At the DFT-r2SCAN level, the neutral S vacancy (site 1 of 2) in ordered CdS0.8Se0.2 [No. 166] (30-atom cell, from the pure elements) shows an energy of formation of 2.98 eV.
According to DFT-r2SCAN, Hg substituting for Zn in Cs4CdZnPb2 [C2/m] (1 in 4) has a unit-cell edge length a of 8.650 Å, a b lattice parameter of 12.12 Å, a c-axis lattice parameter of 7.180 Å, a doped-site bond distance d_avg, averaged over the 2 nearest neighbours of 2.840 Å and a change in average atomic volume of 0.684 %.
According to DFT-PBEsol, the sodium beryllium phosphide NaBeP [No. 187] has a computed maximum bandgap in the neighbourhood of the Fermi energy of 0.647 eV and a computed occupied-unoccupied gap of 0.647 eV.
According to mBJ, neutral Ge on the Ir site in IrGeSe [No. 2] (36-atom cell) has a computed maximum bandgap in the neighbourhood of the Fermi energy of 0.392 eV and a computed occupied-unoccupied gap of 0.000 eV.
At the DFT-r2SCAN level, a Mn dopant on a Fe site in intermetallic FePt2Ni [No. 123] (1 in 8) shows an energy of substitution of -0.82 eV.
At the DFT-PBEsol level, a (110) slab of L21 TiNi2Ga (4.1 Å film) shows a computed electronic band gap of 0.00 eV.
At the DFT-HSE06 level, a (11-20) slab of V4C2PS [No. 187] (6.1 Å film) shows a work function φ of 5.06 eV.
At the r2SCAN+D3(BJ)-ATM+SOC level, the (11-20) surface of Y2BiTe [R-3m] (10.9 Å film) shows a near-Fermi-level density of states (DOS, window half-width ≈ 0.2 eV) of 0.530 states/eV per atom.
At the DFT-r2SCAN level, Pd substituting for Pt (site 3 of 3) in Co3Pt5 [P4/mmm] (5% Pd) shows a near-Fermi-level density of states (DOS, window half-width ≈ 0.4 eV) of 0.782 states/eV per atom, a spin polarisation in the vicinity of the Fermi level of -50.85 %, a net μ_spin per cell of 31.53 μ_B and a maximum spin magnetic moment on a single atom of 2.232 μ_B.
According to TM, the (010) surface of Cd2HgS3 [Cmc21] (7.2 Å film) has a computed min. direct gap of 1.440 eV.
According to DFT-PBEsol, a (11-20) slab of calcium tin telluride CaSn2Te3 [No. 164] (4.5 Å film) has a surface energy σ of 0.30 J m⁻².
At the DFT-HSE06 level, Cs4TeHI [No. 107] shows a computed maximum bandgap in the neighbourhood of the Fermi energy of 2.790 eV and a computed occupied-unoccupied gap of 2.790 eV.